First-principles data

Q: What does r2SCAN+rVV10 give for the reaction Hf* + F* + SiCl4(g) → HfCl* + SiFCl3(g) at a top Hf atom (originally bonded to 6 F) on a-HfF₄ (1.39 nm² supercell) (remark: not checked against measurements; one site of one small amorphous model)?
A: The reaction energy ΔE for taking up the ligand is -0.36 eV.

Task: estimate the rev-vdW-DF2//r2SCAN+rVV10 result for the reaction Co(PF3)2* + PF3(g) → Co(PF3)3* at the added Co atom (originally bonded to 3 Co) on Co(0001) with an adatom (1.31 nm² cell) (remark: not checked against measurements; a state may be metastable).
Answer: reaction energy ΔE for taking up the ligand -1.63 eV

Q: What does ωB97M-V//r2SCAN+rVV10 give for the reaction MgH* + Cl* + H2(g) → MgH2* + HCl(g) at a top Mg atom (originally bonded to 5 Cl) on MgCl₂(101̄4) slab (1.56 nm² supercell) (remark: not checked against measurements)?
A: The reaction energy ΔE for taking up the ligand is 2.25 eV.

Task: estimate the rev-vdW-DF2//r2SCAN+rVV10 result for the reaction Zn* + F* + Al(CH3)3(g) → Zn(CH3)* + AlF(CH3)2(g) at a top Zn atom (originally bonded to 5 F) on ZnF2(110) (1.65 nm² cell) (remark: not checked against measurements).
Answer: reaction energy ΔE for taking up the ligand -0.37 eV

Q: What does rev-vdW-DF2//r2SCAN+rVV10 give for the reaction Fe* + HCOOH(g) → Fe(HCOO)* + H* (on O) at a top Fe atom (originally bonded to 5 O) on bare (011̄2) surface of α-Fe₂O₃ (1.35 nm² supercell) (remark: not checked against measurements)?
A: The reaction energy ΔE for taking up the ligand is -1.63 eV.

Task: estimate the HSE06-D3(BJ)//r2SCAN+rVV10 result for the reaction Y(C2H5)* + F* + C2H6(g) → Y(C2H5)2* + HF(g) at a top Y atom (originally bonded to 8 F) on YF₃(010) slab (1.66 nm² supercell) (remark: not checked against measurements).
Answer: reaction energy ΔE for taking up the ligand 2.90 eV

Q: What does ωB97M-V//r2SCAN+rVV10 give for the reaction Zr(CO)* + CO(g) → Zr(CO)2* at a top Zr atom (originally bonded to 6 F) on β-ZrF4(100) (1.54 nm² cell) (remark: not checked against measurements)?
A: The reaction energy ΔE for taking up the ligand is -0.31 eV.

Task: estimate the r2SCAN+rVV10 result for the reaction Ga* + F* + Sn(acac)2(g) → Ga(acac)* + SnF(acac)(g) at a top Ga atom (originally bonded to 3 F and 2 O) on fluorinated β-Ga₂O₃(010), θ(F) = 11.6 nm⁻² (1.37 nm² supercell) (remark: not checked against measurements; the surface is metastable, as it has a lower form).
Answer: reaction energy ΔE for taking up the ligand -1.29 eV

Task: estimate the rev-vdW-DF2//r2SCAN+rVV10 result for the reaction Al* + F* + HNMe2(g) → Al(NMe2)* + HF(g) at a top Al atom (originally bonded to 2 O and 2 F) on amorphous Al₂O₃ film surface carrying 7.2 fluorine atoms per nm² (1.11 nm² supercell) (remark: not checked against measurements; one patch of a glass that a learned potential made; the surface is metastable, as it has a lower form).
Answer: reaction energy ΔE for taking up the ligand 0.93 eV

Q: What does ωB97M-V//r2SCAN+rVV10 give for the reaction Zn* + Hacac(g) → Zn(acac)* + H* (on O) at a top Zn atom (originally bonded to 3 O) on clean w-ZnO(101̄0) (1.34 nm² supercell) (remark: not checked against measurements)?
A: The reaction energy ΔE for taking up the ligand is -2.51 eV.

Task: estimate the ωB97M-V//r2SCAN+rVV10 result for the reaction Al* + F* + Si(CH3)3(OCH3)(g) → Al(OCH3)* + SiF(CH3)3(g) at a top Al atom (originally bonded to 4 F and 2 O) on a-AlOF (with surface reconstruction, 1.39 nm² surface cell) (remark: not checked against measurements; one site of one small amorphous model).
Answer: reaction energy ΔE for taking up the ligand -0.48 eV

Q: What does r2SCAN+rVV10 give for the reaction Ga* + F* + Sn(acac)2(g) → Ga(acac)* + SnF(acac)(g) at a top Ga atom (originally bonded to 3 N and 3 F) on GaN(0001), with three F for every four top Ga atoms (1.40 nm² supercell) (remark: not checked against measurements; the polar slab has an unscreened field)?
A: The reaction energy ΔE for taking up the ligand is -1.87 eV.